Calculations on AsP in R-3m, rhombohedral with r2SCAN+D3(BJ) yield a lattice constant a of 3.529 Å and a lattice constant c of 22.36 Å. Calculations on substitutional rubidium on the potassium site in K2Na3AuO4 in C2/m (1 out of 6) with r2SCAN+D3(BJ) yield a computed widest gap near the Fermi level of 2.283 eV and a computed gap between filled and empty levels of 2.283 eV. Calculations on intermetallic Ba2AgZn3In4 in C222, orthorhombic with hybrid DFT (HSE06) yield a density of states within about 0.4 eV of the Fermi level of 0.465 states/eV per atom. Calculations on Rh(Cu) in barium copper oxide BaCu2O2 in I4_1/amd, tetragonal (substitution level 1/12) with r2SCAN+D3(BJ) yield a substitution energy of 1.53 eV. With r2SCAN+SOC, we obtain for the intermetallic Y2RhSn (100) surface in P2_1/m, monoclinic (11.6 Å thick) (remark: doubtful: it includes the strain energy of another functional's geometry) a surface energy of 1.08 J/m2. Calculations on the intermetallic YAgAl (10-10) surface in P-62m, hexagonal (12.4 Å thick) with r2SCAN+SOC yield a work function of 3.17 eV. Calculations on Z-phase CrNTa in P4/nmm, tetragonal with HISS yield a computed band gap of 0.00 eV. With DFT (PBEsol), we obtain for the iron indium gallium boride Fe6InGaB in P-6, hexagonal a formation energy of -0.06 eV/atom.